Simulation summary

compound	space group	method	shear modulus G [GPa]	E-modulus [GPa]
NiB	Cmcm	r²SCAN	121	318
Ca16 Mn1 O48 V15	P-1	r2SCAN+U	106	269
Zn2Si2SbAs3	C2	r²SCAN	44	110
Mn1 Pt1 Zn2	Pmmn	r²SCAN	55	145
Mg1 Mo3 S4	P-1	r²SCAN	50	127
B4 Ta1 W3	Pmm2	GGA-PBEsol	208	519
Al1 Cd1 Zr2	P4/mmm	r²SCAN	38	101
B4 Co5 Mg2	Pbam	r²SCAN	124	310